* Rb2MgIBr3 (space group Immm): HLE17 (remark: doubtful) hole effective mass (harmonic mean over directions) 1.409 m0